rhombohedral HgSiF₆ (R3̄, rhombohedral) | RPA@r2SCAN | E_f: -2.67 eV/atom
rhombohedral InNaO₂ (R3m, rhombohedral) | optB86b-vdW | E_f: -1.77 eV/atom
tetragonal Au₂BaB₂ (I4/mmm, tetragonal) | MACE-MPA-0 (machine-learned potential) | E_f: 0.33 eV/atom
Ti2Pt2GeSi (R3m) | DFT-PBEsol | E_f: -0.94 eV/atom
tetragonal InAu₂BS₄ (I4̄, tetragonal) | DFT-r2SCAN | E_f: -0.29 eV/atom
MgAl2Se3S (Cm) | DFT-r2SCAN | E_f: -1.21 eV/atom
hexagonal SnCsCO₃F (P6̄m2, hexagonal) | DFT (LDA) (remark: doubtful: it includes the strain energy of another functional's geometry) | E_f: -2.00 eV/atom
tetragonal Li₈Cr (I4/mmm, tetragonal) | MACE-MPA-0 (machine-learned potential) (remark: doubtful: it relaxed to a cell whose proportions differ from the given one's by over 8%) | E_f: 0.18 eV/atom
monoclinic Nb₂TiZrN₂ (Pm, monoclinic) | WC (remark: doubtful: it includes the strain energy of another functional's geometry) | E_f: -1.36 eV/atom
tetragonal BiCu₃S₄ (I4̄2m, tetragonal) | DFT (LDA) (remark: doubtful: it includes the strain energy of another functional's geometry) | E_f: -0.31 eV/atom
CaLaS2 (R-3m) | DFT-HSE06 (remark: doubtful: it includes the strain energy of another functional's geometry) | E_f: -2.28 eV/atom
triclinic MnAs₄ (P1̄, triclinic) | DFT-PBEsol | E_f: -0.12 eV/atom